Calculated properties

hydroxyl-terminated α-Al2O3(0001) (bridging OH, 15.3 nm⁻²), ordered monolayer of the silanetriol C12H28O3Si (O-H* + R-Si(OH)3 → O-Si(OH)2R* + H2O, R = dodecyl), 3.41 molecules per square nanometre, with 2 in the computational cell by rev-vdW-DF2 (remark: this kind of calculation missed its lab check; the silanes aren't cross-linked) → monolayer thickness d between the uppermost atoms of the uncoated substrate and of the molecules, neglecting H 11.5 Å
gas-phase negative ion formation via e⁻ + ZrF2(NH2) → ZrF(NH2)⁻ + F by ωB97M-V//ωB97X-D3(BJ) (remark: not checked against measurements) → thermodynamic threshold energy at 0 K 6.22 eV
amorphous SiO2 with 4.1 OH/nm², H2 adsorbed on a full inhibitor layer of bis(dimethylamino)dimethylsilane (bound by SiMe2(NMe2)2 + H* → SiC4H12N* + C2H7N; 2.1 per nm²), 1.45 nm² supercell, gas pressure 10 Pa by transition-state theory on HSE06-D3(BJ)//r²SCAN+rVV10 (remark: r2SCAN+rVV10 missed its lab check on layers' densities and losses; one patch of a glass that a learned potential made; the slab has a lower form) → log₁₀ of the equilibrium fractional surface coverage of the undissociated molecule at 250 °C, reactions excluded -8.4
orthorhombic titanium disilicide [Fddd], interstitial Mn diffusion, lattice parameters a < b < c by r²SCAN (remark: not checked against measurements) → barrier to long-range 3D migration 0.60 eV, solution energy at the highest saddle point, relative to bulk Mn 2.99 eV
diamond cubic elemental silicon, pair made of O at an interstitial site and H at an interstitial site, charge 0, spin 1/2, about Cs symmetry, nucleus: Si with 1 H at 1.72 Å and 3 Si at 2.32 Å, with the most spin by PBEsol on HSE06 geometries (remark: this charge is never the stable one; probably depends on the cell's size; the isotropic part lacks core polarization) → ²⁹Si isotropic hyperfine coupling constant -45.4 MHz, ²⁹Si dipolar hyperfine coupling T (A∥ = a_iso + 2T) -18.6 MHz
monoclinic HfO2 [P21/c], Ba on Hf's site next to N on O's site, charge +2, at a 3-fold site of O, C1 symmetry, local vibrational mode: the 2nd highest of 2, an asymmetric O-N-O stretch by RPBE at r²SCAN's lattice (remark: its lab check passed, but had no case like this) → vibrational frequency in the harmonic approximation 834 cm⁻¹
the reaction Ru(cymene)(chd)* + O* → Ru(cyclo[CH2CHCHCHCHCH])(cymene)* + OH* on Ru(10-15), chd: 1,3-cyclohexadiene, cymene: p-cymene by RPBE//rev-vdW-DF2 (remark: this method puts whole depositions too far uphill) → reaction energy relative to isolated adsorbed species, without coadsorbate interactions -0.22 eV
gas-phase EI fragmentation Mg(O2CH)2 + e⁻ → [O2CH]⁺ (rearrangement ion) + Mg(O2CH) + 2e⁻ by ωB97M-V//ωB97X-D3(BJ) (remark: not checked against measurements) → thermodynamic threshold energy at 0 K 13.17 eV
cluster of 3 Pt atoms on a WSe2 monolayer, lowest in energy among the flat-lying isomers by r²SCAN+rVV10 → closest Pt···Pt contact within the cluster 2.55 Å, d_min to surface Se 2.34 Å, sum of the Bader charges of the cluster atoms -0.25 e, net spin magnetization of the cluster by Hirshfeld partitioning 1.8 μ_B, E_adh, frozen free-cluster reference (positive = bound) 2.53 eV
MoHOCl2(a) → MoOCl2(a) + H(a) on the Mo(110) facet by optB88-vdW//rev-vdW-DF2 (remark: the same calculation in rev-vdW-DF2 missed its lab check; a pose with a barely broken bond is lower; only an estimate, as no saddle converged) → Ea from the adsorbed reactant 0.09 eV
low-density amorphous InGaZnO4 (5.53 g/cm³), In atom (with a share of the trapped electrons; neighbours O at 2.18, 2.28 and 2.42 Å; nearest metal Ga at 3.05 Å; 3.42 Å from the defect) at interstitial H (charge -1; as a hydroxyl; nearest metals Zn at 2.4 Å, Zn at 2.5 Å, Zn at 2.6 Å, In at 3.3 Å and Ga at 3.4 Å) by r²SCAN ΔSCF (remark: not checked against measurements; a learned potential made the glass; it may ionize in a larger cell; metals trap two of the electrons, and in HSE06 such forms are almost never as stable as charge +1; includes a lasting rearrangement of the glass; without the cell's charged background, about 0.2 eV higher per unit of positive charge) → In 3d core-level binding energy shift relative to the In average in the defect-free film -0.45 eV
polar orthorhombic (Pca21) ZrO2 with Ge on 6.25% of the cation sites, clamped to the polar phase's (001) plane at +3% biaxial strain, in its own lowest orientation, one quasi-random Zr30Ge2O64 cell by r²SCAN+rVV10 (remark: not checked against measurements) → shortest axis of the pseudocubic unit cell 4.957 Å, intermediate pseudocubic lattice parameter 5.193 Å, longest cell edge in the pseudocubic setting 5.455 Å
Si–H oxidation in SiH(GeH3)F–H (SiGe cluster model) by H2O2(aq), explicit solvation by 3 extra waters, 1 molar etchant, oxidation in more than one elementary step by r²SCAN-D4/SMD//B3LYP-D4 (remark: this method missed its lab check; in ωB97M-V/SMD it lies below a neighboring minimum, so is no barrier from that side) → G_rel of the Si–O bond-forming, H-transfer transition state TS1 (25 °C, zero at separated reactants) 22.7 kJ mol⁻¹
Y_Zr + V_O complex at the (010)-plane 180° domain wall in Pca2₁ orthorhombic ZrO2, wall: locally Pbca with tetragonal pattern reversed and polar layers in register, charge: +1, defect positions: (0, 0, 0) and (0.25, -0.25, 0.25) in nonpolar parent cell, site: O (CN 3), wall area per complex: 54 Å² by PBEsol on r²SCAN+rVV10 geometries (remark: not checked against measurements; the defect's form is only metastable; uncorrected for its images' field, which can attract the wall) → defect binding energy at the domain wall, where positive values favor binding 0.026 eV, magnitude of the energy change of the defect from one domain to the other 0.000 eV
CH3CH(CH3)OH(a) → CH3CH(CH2)OH(a) + H(a) on the W(110) facet by harmonic transition-state theory on rev-vdW-DF2 (remark: this method missed its lab check on barriers) → log10 of the rate constant of the forward reaction in s⁻¹ at 200 °C 6.2, log10 of the rate constant of the forward reaction in s⁻¹ at 300 °C 7.2, log10 of the rate constant of the forward reaction in s⁻¹ at 400 °C 7.9, lg(k_rev/s⁻¹) at 300 °C, site-normalised, unit coverages 2.1, common logarithm of the reaction probability per molecule striking the surface from the gas at 300 °C -0.7
β-Si3N4(0001) termination carrying 6.0 NH2 + 6.0 NH per nm², Cl atom (in Cl3H2NTa; bonded to Ta; one of 3 alike) of the adsorbed product of the step N-TaCl4* + NH3 → N-TaCl3(NH2)* + HCl (earlier: TaCl5 binds at N-H and loses Cl as HCl), surface coverage 0.67 nm⁻² by HSE06 ΔSCF on r²SCAN+rVV10 geometries (remark: not checked against measurements; the product may have lower forms) → Cl 2p3/2 binding energy minus the mean 2p3/2 binding energy of the inequivalent Cl atoms bonded to Ta in gaseous TaCl5 -3.54 eV
bare copper(111), reaction C2H3O2* → CH3* + CO2 at a full inhibitor layer of acetic acid (bound by AcOH → C2H3O2* + ½ H2; 6.7 per nm²), A = 1.48 nm² per cell by optB88-vdW//r²SCAN+rVV10 (remark: r2SCAN+rVV10 missed its lab check on layers' densities and losses; the gaseous product is hardly bound there) → energy change of reaction, with the products still adsorbed 2.23 eV
Mo2CoB2 [Immm], r2SCAN structure, axes a < b < c by LAK + Boltzmann transport with a constant relaxation time (remark: the same calculation in r2SCAN missed its lab check on Hall coefficients for a constant mean free path) → weak-field ordinary Hall coefficient at 295 K with the magnetic field along the a axis 0.523 ×10⁻¹⁰ m³/C, ordinary RH at 295 K (H ∥ b, low-field limit, negative if electron-like) -1.00 ×10⁻¹⁰ m³/C, low-field ordinary RH (295 K, H ∥ c) 1.75 ×10⁻¹⁰ m³/C, low-field ordinary Hall constant at 295 K, averaged over field directions (positive if hole-like) 0.423 ×10⁻¹⁰ m³/C
the gas-phase reaction InCl2(NMe2) → InHCl2 + MeN=CH2 by PBE0-D3(BJ) → imaginary frequency of the transition state (absolute value) 890 cm⁻¹, length of the C-H bond being cleaved at the first-order saddle point 1.613 Å, length of the In-N bond being cleaved at the first-order saddle point 2.197 Å, d(In-H) of the forming bond in the transition state 1.916 Å
L12 Al3Li, r²SCAN geometry by r²SCAN + Boltzmann transport with a constant relaxation time (remark: this method missed its lab check on Hall coefficients for a constant mean free path; the mean Hall coefficient's sign depends on the scattering that is assumed) → ordinary Hall coefficient R0 in the weak-field limit at 295 K (negative for electron-like carriers) 0.255 ×10⁻¹⁰ m³/C
BCl3 adsorbate on 4H-SiC(0001) with a complete Si–H termination layer, associative (non-dissociative) adsorption at 1.02 nm⁻² by r²SCAN+rVV10 → surface deformation energy 0.00 eV, E_def(adsorbate) 0.00 eV, adsorbate-surface interaction energy relative to the deformed fragments -0.27 eV, non-local van der Waals contribution to the adsorption energy -0.21 eV, change in zero-point vibrational energy on adsorption 0.01 eV, harmonic wavenumber of the highest-frequency adsorbate mode 946 cm⁻¹
Ti(CH3)(NH3)Cl3* fragmentation step giving Ti(CH3)Cl3* + NH3* on a TiN(100) slab with an N/Ti mixed termination by harmonic transition-state theory on r²SCAN+rVV10//rev-vdW-DF2 (remark: the same calculation in rev-vdW-DF2 missed its lab check on barriers; a lower minimum than the products' lies just after the saddle; only an estimate, as no saddle converged) → lg(k_rev/s⁻¹) at 300 °C, site-normalised, unit coverages 7.6
gas-phase reaction Sn(GeH3)Cl3⁻ → Sn(GeH3)Cl2 + Cl⁻ by ωB97M-V//ωB97X-D3(BJ) (remark: not checked against measurements) → 0 K dissociation energy 1.96 eV
dissociation of adsorbed CH3CCHC(CH3)O into CH3CCHCCH3* and O* on Al-terminated θ-CuAl2(001) by rev-vdW-DF2 (remark: not checked against measurements) → reaction energy relative to isolated adsorbed species, without coadsorbate interactions -1.26 eV
rutile titanium(IV) oxide [P4_2/mnm], pair made of H at an interstitial site and H at an interstitial site, charge +1, spin 1/2, about C1 symmetry, nucleus: H with 1 O at 0.98 Å, part of the defect, 6.18 Å from the atom with the most spin by PBEsol on HSE06 geometries (remark: this charge is never the stable one) → ¹H isotropic hyperfine coupling constant 0.01 MHz, ¹H anisotropic hyperfine constant b (A∥ = a + 2b) 0.20 MHz, net unpaired spin inside the atomic Voronoi polyhedron 0.000 electrons
ionizing collision of an electron with a free AgO molecule yielding Ag + O⁺ + 2e by PBE0-D3(BJ)//ωB97X-D3(BJ) (remark: not checked against measurements) → thermodynamic threshold energy at 0 K 15.74 eV
clean (100) surface of germanium with buckled dimers in a p(2×2) arrangement, recoil ejection of Ge from the surface, kick along the outward normal to the Ge atom, which has 4 Ge-Ge bonds to the surface and lies 1.62 Å below the highest atom, 1.28 nm² cell at 0 K by r²SCAN (remark: on a coarse k-mesh that may miss the band edges) → calculated band gap Eg of the slab prior to recoil 0.43 eV
the gas-phase reaction SnH3Me → SnH2Me + H by a collision-limit estimate on r²SCAN-D4//PBE0-D3(BJ) (remark: not checked against measurements) → maximum possible log10 k∞ at 200 °C, k∞ in s⁻¹ -16.8, maximum possible log10 k∞ at 300 °C, k∞ in s⁻¹ -10.8, maximum possible log10 k∞ at 400 °C, k∞ in s⁻¹ -6.7
gaseous Mo(allyl)3, name: tris(allyl)molybdenum by B2GP-PLYP-D3(BJ)//ωB97X-D3(BJ) (remark: not checked against measurements) → ionisation energy (vertical) 7.04 eV, EA_v 1.19 eV, adiabatic electron affinity 1.53 eV, vertical photodetachment energy of the anion 1.99 eV
a proton bound to O at the 180° domain wall on (21-30) in wurtzite ZnO, an IDB* with a kink every 2½ cells, whose step moves those kinks, charge +1, one defect per 89 Å² of wall by PBEsol on r²SCAN+rVV10 geometries (remark: not checked against measurements; the defect partly reverses its neighbours; uncorrected for its images' field, which can attract the wall) → defect binding energy at the domain wall, where positive values favor binding 0.349 eV, magnitude of the energy change of the defect from one domain to the other 0.000 eV
Ti3AlC(001)/m-HfO2(001)/Ti3AlC(001) stack, Al on Hf's site (2.8 Å into the monoclinic HfO2(001) from the electrode's outer plane; nearest its centre are Al at 0.0 Å, O at 1.8 Å and O at 1.8 Å) in a stack by PBEsol on r²SCAN geometries (remark: atoms' shifts narrowly missed their lab check; one small model of the interface; the stack's own moments are left out) → change in initial-state O 1s binding energy caused by the defect at one atom 3.3 Å from its centre -0.09 eV, change in initial-state Ti 2p binding energy caused by the defect at one atom 3.3 Å from its centre 0.23 eV, defect-induced chemical shift of the hafnium 4f binding energy (initial state, one atom, lower-valued of 2 environments at 3.4 Å from the defect centre) -0.08 eV, defect-induced initial-state Hf 4f binding-energy shift for one atom 3.4 Å from the defect center (higher-valued of 2 site types at that distance) -0.02 eV, change in initial-state Al 2p binding energy caused by the defect at one atom 3.5 Å from its centre -0.01 eV, change in initial-state Ti 2p binding energy caused by the defect at one atom 3.5 Å from its centre -0.02 eV
aqueous conversion of [Ca(HO2)(OH)(H2O)5] (distorted pentagonal bipyramidal, singlet, ligand bound by 1 OH, protonated at coordinated O) to [Ca(HO2)(OH)(H2O)4] (pentagonal bipyramidal, singlet, ligand bound by 1 O and 1 OH, protonated at coordinated O), balanced by liquid water; ligand, in any protonation state: peroxide by r²SCAN-D4/SMD//B3LYP-D4 with no outer waters (remark: not checked against measurements) → ΔG°(25 °C) 1.0 kJ mol⁻¹